1. BaCu4P2 in C2/m, Se substituting for P, 1 in 10: HSE06 hybrid DFT DOS within ~0.4 eV of E$_{F}$ 0.227 states/eV per atom
2. hexagonal chromium gold gallium carbide Cr$_{4}$AuGaC$_{2}$ in P$\bar{6}$m2: DFT (PBEsol) (remark: doubtful: the cells may be in different spin or electronic states, so their differences needn't come from the stated change) DOS within ~0.4 eV of E$_{F}$ 0.977 states/eV per atom
3. tetragonal intermetallic Ta$_{5}$Mo$_{3}$ in I4mm: r2SCAN meta-GGA DOS within ~0.4 eV of E$_{F}$ 0.858 states/eV per atom
4. W3MoCrN5 in P3m1, Sn substituting for Mo, 1 in 4: r2SCAN meta-GGA DOS within ~0.4 eV of E$_{F}$ 0.588 states/eV per atom
5. tetragonal intermetallic Mo$_{2}$RhCo in P4/mmm: BLYP DOS within ~0.4 eV of E$_{F}$ 0.764 states/eV per atom
6. hexagonal intermetallic YPdSn in P$\bar{6}$2m, zirconium on the yttrium site, dopant: Zr, 11.1%: DFT (PBEsol) DOS within ~0.4 eV of E$_{F}$ 0.385 states/eV per atom
7. triclinic intermetallic Nb$_{2}$Ru$_{3}$Ni$_{3}$Al$_{4}$ in P1, neutral nickel-on-ruthenium antisite defect (site 2 of 3), cell size N$_{atoms}$ = 36: optB86b-vdW DOS within ~0.4 eV of E$_{F}$ 0.597 states/eV per atom
8. tetragonal ordered Hf$_{0.5}$Zr$_{0.5}$TaGe in I4mm, tungsten on the tantalum site, 1/10 substitution: mBEEF DOS within ~0.4 eV of E$_{F}$ 0.410 states/eV per atom
9. monoclinic ordered TaWS$_{0.5}$Se$_{3.5}$ in Pm: SOGGA11 DOS within ~0.4 eV of E$_{F}$ 0.458 states/eV per atom
10. tetragonal hafnium iron nickel silicide HfFeNiSi$_{2}$ in I$\bar{4}$m2, antimony on the silicon site, 1/10 substitution: DFT-LDA DOS within ~0.4 eV of E$_{F}$ 0.674 states/eV per atom
11. Ga5NP2As2 in Imm2: DFT (PBEsol) DOS within ~0.4 eV of E$_{F}$ 0.028 states/eV per atom
12. rhombohedral intermetallic Zr$_{3}$Pt$_{4}$ in R$\bar{3}$, cobalt on the platinum site (site 1 of 3), 1/16 substitution: r2SCAN meta-GGA DOS within ~0.4 eV of E$_{F}$ 0.604 states/eV per atom